Computed values

| formula | symmetry | functional | lowest q = 0 optical phonon frequency ν_opt (minus sign if imaginary) [cm-1] |
|---|---|---|---|
| HfNb2TiSi4 | R3m | MACE-MPA-0 (machine-learned potential) | 89.90 |